First-principles data

Bi₂O₂Te (space group #139) / r2SCAN meta-GGA / rms atomic displacement of bismuth per Cartesian direction at 298 K 0.106 Å / rms atomic displacement of oxygen per Cartesian direction at 298 K 0.090 Å / rms atomic displacement of tellurium per Cartesian direction at 298 K 0.115 Å
WTaBa₂O₆ (space group #225) / r2SCAN+U / rms atomic displacement of barium per Cartesian direction at 298 K 0.076 Å / rms atomic displacement of tantalum per Cartesian direction at 298 K 0.050 Å / rms atomic displacement of tungsten per Cartesian direction at 298 K 0.048 Å / rms atomic displacement of oxygen per Cartesian direction at 298 K 0.081 Å
NH4B3O5 (space group C2/c) / r2SCAN meta-GGA / rms atomic displacement of nitrogen per Cartesian direction at 298 K 0.117 Å / rms atomic displacement of hydrogen per Cartesian direction at 298 K 0.186 Å / rms atomic displacement of boron per Cartesian direction at 298 K 0.075 Å / rms atomic displacement of oxygen per Cartesian direction at 298 K 0.086 Å
Na2CuScF7 (space group Pnma) / r2SCAN meta-GGA / rms atomic displacement of sodium per Cartesian direction at 298 K 0.130 Å / rms atomic displacement of copper per Cartesian direction at 298 K 0.088 Å / rms atomic displacement of scandium per Cartesian direction at 298 K 0.085 Å / rms atomic displacement of fluorine per Cartesian direction at 298 K 0.121 Å
SnCa₅Te₆ (space group #12) / r2SCAN+rVV10 / rms atomic displacement of calcium per Cartesian direction at 298 K 0.114 Å / rms atomic displacement of tin per Cartesian direction at 298 K 0.123 Å / rms atomic displacement of tellurium per Cartesian direction at 298 K 0.106 Å
CdP₂O₆ (space group #15) / r2SCAN meta-GGA / rms atomic displacement of cadmium per Cartesian direction at 298 K 0.097 Å / rms atomic displacement of phosphorus per Cartesian direction at 298 K 0.093 Å / rms atomic displacement of oxygen per Cartesian direction at 298 K 0.125 Å
InCa₃N₃ (space group #63) / r2SCAN meta-GGA / rms atomic displacement of calcium per Cartesian direction at 298 K 0.083 Å / rms atomic displacement of indium per Cartesian direction at 298 K 0.079 Å / rms atomic displacement of nitrogen per Cartesian direction at 298 K 0.089 Å
K2UF6 (space group P-62m) / r2SCAN+U / rms atomic displacement of potassium per Cartesian direction at 298 K 0.121 Å / rms atomic displacement of uranium per Cartesian direction at 298 K 0.078 Å / rms atomic displacement of fluorine per Cartesian direction at 298 K 0.112 Å
GdP₅ (space group #11) / r2SCAN meta-GGA / rms atomic displacement of gadolinium per Cartesian direction at 298 K 0.081 Å / rms atomic displacement of phosphorus per Cartesian direction at 298 K 0.086 Å
OsSr₂H₆ (space group #225) / r2SCAN meta-GGA / rms atomic displacement of strontium per Cartesian direction at 298 K 0.090 Å / rms atomic displacement of osmium per Cartesian direction at 298 K 0.074 Å / rms atomic displacement of hydrogen per Cartesian direction at 298 K 0.158 Å
B20 MnSi (space group #198) / r2SCAN meta-GGA / rms atomic displacement of manganese per Cartesian direction at 298 K 0.060 Å / rms atomic displacement of silicon per Cartesian direction at 298 K 0.070 Å
HfZrO4 (space group I41md) / r2SCAN meta-GGA / rms atomic displacement of hafnium per Cartesian direction at 298 K 0.068 Å / rms atomic displacement of zirconium per Cartesian direction at 298 K 0.067 Å / rms atomic displacement of oxygen per Cartesian direction at 298 K 0.085 Å
CrNdS₃ (space group #62) / r2SCAN meta-GGA / rms atomic displacement of neodymium per Cartesian direction at 298 K 0.078 Å / rms atomic displacement of chromium per Cartesian direction at 298 K 0.072 Å / rms atomic displacement of sulfur per Cartesian direction at 298 K 0.077 Å
Al₆Cd₄O₁₂Te (space group #217) / r2SCAN meta-GGA / rms atomic displacement of cadmium per Cartesian direction at 298 K 0.098 Å / rms atomic displacement of aluminum per Cartesian direction at 298 K 0.077 Å / rms atomic displacement of oxygen per Cartesian direction at 298 K 0.097 Å / rms atomic displacement of tellurium per Cartesian direction at 298 K 0.102 Å
MnGeO₃ (space group #15) / r2SCAN+U / rms atomic displacement of manganese per Cartesian direction at 298 K 0.084 Å / rms atomic displacement of germanium per Cartesian direction at 298 K 0.068 Å / rms atomic displacement of oxygen per Cartesian direction at 298 K 0.086 Å
mawsonite (SnFe₂Cu₆S₈) / r2SCAN meta-GGA / rms atomic displacement of copper per Cartesian direction at 298 K 0.119 Å / rms atomic displacement of iron per Cartesian direction at 298 K 0.088 Å / rms atomic displacement of tin per Cartesian direction at 298 K 0.091 Å / rms atomic displacement of sulfur per Cartesian direction at 298 K 0.094 Å
schaurteite (Ca₃Ge(SO₄)₂(OH)₆·3H₂O) / r2SCAN meta-GGA / rms atomic displacement of calcium per Cartesian direction at 298 K 0.092 Å / rms atomic displacement of germanium per Cartesian direction at 298 K 0.075 Å / rms atomic displacement of hydrogen per Cartesian direction at 298 K 0.170 Å / rms atomic displacement of sulfur per Cartesian direction at 298 K 0.084 Å / rms atomic displacement of oxygen per Cartesian direction at 298 K 0.115 Å
Ni₂Y₂O₇ (space group #227) / r2SCAN+U / rms atomic displacement of yttrium per Cartesian direction at 298 K 0.070 Å / rms atomic displacement of nickel per Cartesian direction at 298 K 0.049 Å / rms atomic displacement of oxygen per Cartesian direction at 298 K 0.067 Å
YVO3 (space group P63cm) / r2SCAN+U / rms atomic displacement of yttrium per Cartesian direction at 298 K 0.062 Å / rms atomic displacement of vanadium per Cartesian direction at 298 K 0.066 Å / rms atomic displacement of oxygen per Cartesian direction at 298 K 0.074 Å
M'-type TaTmO₄ / r2SCAN meta-GGA / rms atomic displacement of thulium per Cartesian direction at 298 K 0.062 Å / rms atomic displacement of tantalum per Cartesian direction at 298 K 0.055 Å / rms atomic displacement of oxygen per Cartesian direction at 298 K 0.075 Å
spinel-type Al₂HgSe₄ / r2SCAN meta-GGA / rms atomic displacement of mercury per Cartesian direction at 298 K 0.125 Å / rms atomic displacement of aluminum per Cartesian direction at 298 K 0.107 Å / rms atomic displacement of selenium per Cartesian direction at 298 K 0.094 Å
RuPtCoO₆ (space group #163) / r2SCAN+U / rms atomic displacement of cobalt per Cartesian direction at 298 K 0.071 Å / rms atomic displacement of platinum per Cartesian direction at 298 K 0.058 Å / rms atomic displacement of ruthenium per Cartesian direction at 298 K 0.062 Å / rms atomic displacement of oxygen per Cartesian direction at 298 K 0.077 Å
perovskite SrIrO3 (space group Pnma) / r2SCAN meta-GGA / rms atomic displacement of strontium per Cartesian direction at 298 K 0.083 Å / rms atomic displacement of iridium per Cartesian direction at 298 K 0.056 Å / rms atomic displacement of oxygen per Cartesian direction at 298 K 0.095 Å
TiCu₄Te₄ (space group #121) / r2SCAN meta-GGA / rms atomic displacement of copper per Cartesian direction at 298 K 0.118 Å / rms atomic displacement of titanium per Cartesian direction at 298 K 0.083 Å / rms atomic displacement of tellurium per Cartesian direction at 298 K 0.098 Å
Cr₃RbS₅ (space group #12) / r2SCAN meta-GGA / rms atomic displacement of rubidium per Cartesian direction at 298 K 0.125 Å / rms atomic displacement of chromium per Cartesian direction at 298 K 0.075 Å / rms atomic displacement of sulfur per Cartesian direction at 298 K 0.080 Å
beta1-ZnNi (space group #123) / r2SCAN meta-GGA / rms atomic displacement of nickel per Cartesian direction at 298 K 0.078 Å / rms atomic displacement of zinc per Cartesian direction at 298 K 0.076 Å
ScGdO₃ (space group #62) / r2SCAN meta-GGA / rms atomic displacement of gadolinium per Cartesian direction at 298 K 0.071 Å / rms atomic displacement of scandium per Cartesian direction at 298 K 0.062 Å / rms atomic displacement of oxygen per Cartesian direction at 298 K 0.081 Å
LaCrO3 (space group Pnma) / r2SCAN+U / rms atomic displacement of lanthanum per Cartesian direction at 298 K 0.068 Å / rms atomic displacement of chromium per Cartesian direction at 298 K 0.053 Å / rms atomic displacement of oxygen per Cartesian direction at 298 K 0.079 Å
NbAs (space group #109) / r2SCAN meta-GGA / rms atomic displacement of niobium per Cartesian direction at 298 K 0.055 Å / rms atomic displacement of arsenic per Cartesian direction at 298 K 0.059 Å
ZrTeSe₄ (space group #10) / r2SCAN+rVV10 / rms atomic displacement of zirconium per Cartesian direction at 298 K 0.114 Å / rms atomic displacement of tellurium per Cartesian direction at 298 K 0.130 Å / rms atomic displacement of selenium per Cartesian direction at 298 K 0.105 Å
Y3(SeO3)4F (space group P63) / r2SCAN meta-GGA / rms atomic displacement of yttrium per Cartesian direction at 298 K 0.091 Å / rms atomic displacement of selenium per Cartesian direction at 298 K 0.095 Å / rms atomic displacement of oxygen per Cartesian direction at 298 K 0.121 Å / rms atomic displacement of fluorine per Cartesian direction at 298 K 0.106 Å
AlFe₂B₂ (space group #65) / r2SCAN meta-GGA / rms atomic displacement of iron per Cartesian direction at 298 K 0.053 Å / rms atomic displacement of aluminum per Cartesian direction at 298 K 0.064 Å / rms atomic displacement of boron per Cartesian direction at 298 K 0.062 Å